First-principles data

Ra2Cu2AmNbO8 (P4/mmm, No. 123)
functional: r2SCAN+U
states at Fermi level with spin-orbit coupling: 0.20 per eV per atom

W2CoPt (I4/mmm, No. 139)
functional: r2SCAN meta-GGA
states at Fermi level with spin-orbit coupling: 0.56 per eV per atom
cohesive energy with spin-orbit coupling: 6.26 eV/atom

Ni2IrPdSi2 (P4mm, No. 99)
functional: r2SCAN meta-GGA
states at Fermi level with spin-orbit coupling: 0.36 per eV per atom

Zr2Re (P42/mnm, No. 136)
functional: r2SCAN meta-GGA
states at Fermi level with spin-orbit coupling: 0.92 per eV per atom

W2Fe3Si (P63/mmc, No. 194)
functional: r2SCAN meta-GGA
states at Fermi level with spin-orbit coupling: 0.51 per eV per atom
cohesive energy with spin-orbit coupling: 5.75 eV/atom

Ta4ZnC2P (P-6m2, No. 187)
functional: r2SCAN meta-GGA
states at Fermi level with spin-orbit coupling: 0.31 per eV per atom
cohesive energy with spin-orbit coupling: 6.90 eV/atom

Mg5Sn2 (Cmcm, No. 63)
functional: r2SCAN meta-GGA
states at Fermi level with spin-orbit coupling: 0.36 per eV per atom

V4W3Rh (Pmmm, No. 47)
functional: r2SCAN meta-GGA
states at Fermi level with spin-orbit coupling: 0.63 per eV per atom
cohesive energy with spin-orbit coupling: 5.99 eV/atom

SrAu2Al4 (Pnma, No. 62)
functional: r2SCAN meta-GGA
states at Fermi level with spin-orbit coupling: 0.29 per eV per atom

BaYAuTe3 (C2/m)
functional: r2SCAN+rVV10
states at Fermi level with spin-orbit coupling: 0.002 per eV per atom

Y2FeIrO7 (Imma, No. 74)
functional: r2SCAN+U
states at Fermi level with spin-orbit coupling: 0.26 per eV per atom

RhIr4Ga5 (P4/mmm, No. 123)
functional: r2SCAN meta-GGA
states at Fermi level with spin-orbit coupling: 0.26 per eV per atom

La21Mo8C12Bi7 (Fm-3m, No. 225)
functional: r2SCAN meta-GGA
states at Fermi level with spin-orbit coupling: 0.61 per eV per atom

Zr2IrSi2 (P4/mbm, No. 127)
functional: r2SCAN meta-GGA
states at Fermi level with spin-orbit coupling: 0.46 per eV per atom
cohesive energy with spin-orbit coupling: 6.47 eV/atom

Sc4HfNi5 (P4/mmm, No. 123)
functional: r2SCAN meta-GGA
states at Fermi level with spin-orbit coupling: 0.69 per eV per atom
cohesive energy with spin-orbit coupling: 4.95 eV/atom

LiPb2Br6 (Pnnm, No. 58)
functional: r2SCAN+rVV10
states at Fermi level with spin-orbit coupling: 0.64 per eV per atom